Calculations on a Zn atom (neighbours O at 1.93, 2.02, 2.02 and 2.03 Å; nearest metal In at 2.94 Å; 2.39 Å from the defect) at an O vacancy (charge +2; the missing O was bonded to 2 Ga and 1 Zn; nearest metals Ga at 2.3 Å, Zn at 2.4 Å, Ga at 2.4 Å, Ga at 3.1 Å and In at 3.5 Å) in amorphous InGaZnO4 with HSE06 ΔSCF on r²SCAN geometries (remark: not checked against measurements; a learned potential made the glass; without the cell's charged background, about 0.2 eV higher per unit of positive charge) yield a core-electron binding energy shift ΔCEBE of Zn 2p from the Zn mean in the defect-free film of 0.49 eV.
Calculations on the etch step (*O)2SiF2 + HF(g) + NH3(g) → (*O)SiF3 + *OH + NH3(g) (HF breaking the Si-O back bond, with NH3 as the proton's relay) on amorphous SiO2 slab carrying 4.1 F atoms per nm² of surface (at the Si that starts bonded to F at 1.56, F at 1.58, O at 1.60 and O at 1.61 Å, whose 1.61 Å bond breaks, 1.45 nm² cell) with r²SCAN+rVV10 (remark: one edge is a state of the slab's back; one patch of a glass that a learned potential made; one site of one small amorphous model; the surface is metastable, as it has a lower form) yield a position of the slab's highest filled level prior to reaction, with the vacuum level set to zero of -8.85 eV, a slab conduction band minimum (CBM) including surface states, relative to vacuum, before reaction of -2.36 eV, a highest occupied energy level of the slab relative to vacuum after the reaction step and removal of any gaseous product of -8.75 eV and an E_LUMO of the reacted slab (E_vac = 0, any gas product removed) of -2.26 eV.